r2SCAN+rVV10 run on β-Si3N4(0001) (NH2: 6.0 nm⁻², NH: 6.0 nm⁻²), band of the symmetric N-H stretch of weakly hydrogen-bonded NH2 bonded to Si (3 modes per cell) at the reacting site before the step N-H* + Ru(EtCp)(dmpd) → N-Ru(EtCp)* + Hdmpd (dmpd = 2,4-dimethylpentadienyl), 1.5 nm² surface cell (remark: such values missed their lab check in r2SCAN+rVV10) finished: harmonic band position averaged over modes with intensities as weights = 3498 cm^-1, harmonic vibrational frequency upon H-to-D isotopic substitution = 2529 cm^-1
r2SCAN+rVV10 run on bare, unpassivated (10-10) GaN, O atom (in OH; bonded to H, and to Ga of the surface) of reacted H2O (split into OH (on Ga) and H (on N)), adsorbed at an areal density of 1.01/nm² (remark: other products may be lower) finished: bond distance R(O–H) = 0.96 Å, O–Ga bond length to the surface = 1.80 Å, vertical offset Δz from the highest non-H atom of the pre-adsorption surface = 1.8 Å
RPBE run on Fe_6 cluster on the clean TaC(100) surface, lowest-energy structure found, unreacted with the surface (remark: the same calculation in r2SCAN+rVV10 missed its lab check; a larger cell may hold a lower, longer shape) finished: cluster binding energy per atom vs. separated adatoms on the surface (positive = bound) = 0.80 eV, binding energy of one atom to the rest of the adsorbed cluster, relative to an isolated adatom (positive if bound) = 0.74 eV, formation energy per atom with respect to bulk metal = 0.86 eV, binding energy per atom relative to free atoms (positive = bound) = 3.41 eV, binding energy relative to separate adsorbed clusters of 4 and 2 atoms (positive if bound) = 0.77 eV, binding energy relative to separate adsorbed clusters of 3 and 3 atoms (positive if bound) = 1.28 eV
ωB97M-V/C-PCM//B3LYP-D4 run on the aqueous cleavage of the Si-O bond of Si(CH2OH)(OH)2-OSiH3 (a cluster model of a low-k film or a silane's monolayer) by H3PO4, 3 further explicit waters, etchant at 1 mol/L, associative path (remark: this method missed its lab check; the change with temperature is unreliable) finished: log10 of the reaction rate per bond in 1/s from the Eyring equation at 80 °C with 1 M etchant = 1.8, log10 of the reaction rate per bond in 1/s from the Eyring equation at 160 °C with 1 M etchant = 1.6
ωB97X-D3(BJ) run on pre-reactive complex for the oxidative addition reaction Mo(CO)5 + H2S → MoH(SH)(CO)5 in the gas phase, singlet state finished: ΔS(298 K, 1 bar) relative to separated reactants = -137.8 J/(mol K), overall charge on the first reactant's atoms by Hirshfeld (stockholder) partitioning = -0.20 e
r2SCAN+rVV10 run on wurtzite-type Zn0.67Mg0.33O containing Ti at 4.17% of cation sites and charge-balancing cation vacancies at 4.17% of cation sites, cell relaxed to zero stress, single Zn28Mg16Ti2O48 SQS, all units switched together via the layered hexagonal phase (remark: not checked against measurements) finished: ferroelectric switching barrier = 8.3 meV per formula unit, ΔE between final and initial polarization states, E_final − E_initial, with dopants kept on their original sites = -7.4 meV per formula unit, Ps along c (ΔP/2) = 68.7 μC/cm2
PBEsol on HSE06 geometries run on ordered Hf0.5Zr0.5O2 (space group Pc), N–Sc defect pair (N_O–Sc_Hf), polar orthorhombic phase, Hf and Zr in alternate (001) planes, charge +3, spin 1/2, on the O site with 2 Hf and 1 Zr at a mean 2.11 Å, about C1 symmetry, nucleus: O with 1 N at 1.34 Å, 1 Sc at 2.14 Å, 1 Zr at 2.37 Å and 1 Hf at 2.85 Å, 1.34 Å from the atom with the most spin finished: isotropic part of the ¹⁷O hyperfine tensor = -8.55 MHz, anisotropic part b of the ¹⁷O hyperfine interaction (A∥ = a_iso + 2b) = -33.7 MHz, CQ(¹⁷O) = -11.2 MHz, spin-up minus spin-down electron count in the atom's Voronoi cell = 0.195 electrons
RPBE on r2SCAN geometries run on tungsten semicarbide (W2C) (space group P-31m), K-on-W substitution, Δμi ≤ 0 and vacancy E_f ≥ 0 as the only bounds on the rich limits, no limits from other compounds (remark: not checked against measurements) finished: heat of solution of bulk potassium at the W-rich limit = 5.53 eV, heat of solution of bulk potassium at the C-rich limit = 5.48 eV
r2SCAN meta-GGA run on 4H-SiC (space group P63mc), Cl on C's site next to Mg on Si's site, 4H polytype, charge 0, C1 symmetry finished: average Mg–C bond length over 3 bonds to the defect Mg = 2.019 Å, net μ_spin = 1 μ_B
LAK on r2SCAN geometries run on amorphous ternary oxide containing indium and gallium in a mole ratio of 2 to 1, In atom (bonded to 5 O; 3.43 Å from the defect) at an O vacancy holding one H (charge -1; as H on metal; the missing O was bonded to 2 In and 1 Ga; nearest metals In at 1.9 Å, In at 2.0 Å, Ga at 2.8 Å, In at 3.4 Å and In at 3.4 Å) (remark: such values missed their lab check, which had only other elements; a learned potential made the glass; it may ionize in a larger cell; metals trap two of the electrons, and in HSE06 such forms are almost never as stable as charge +1; includes a lasting rearrangement of the glass) finished: ¹¹⁵In nuclear quadrupole coupling constant (C_Q) = -266 MHz
r2SCAN+rVV10//rev-vdW-DF2 run on reaction Ir(MeCp)(cod)* + O* → Ir(cyclo[CCH2CH2CHCHCH2CH2CH])(MeCp)* + OH* on Ir(211) precovered with 7.7 O per nm², 1.82 nm² cell, cod: 1,5-cyclooctadiene (remark: the same calculation in rev-vdW-DF2 missed its lab check on clean surfaces' barriers; it binds differently on the clean surface; the clean surface's cell may differ in width) finished: change in transition-state energy from the clean surface, with both energies relative to the gas = 3.57 eV
r2SCAN+rVV10 run on GaF3(01-12) (5-fold-coordinated site), ligand transfer F* + BCl3 → Cl* + BFCl2, which hands Cl to a top Ga atom (originally bonded to 5 F; already with 1 Cl in place of as many F), 2.01 nm² supercell (remark: other bonds change too; the ligand ends on another atom) finished: zero-point energy correction to the reaction energy, from separated reactants to separated products = 0.02 eV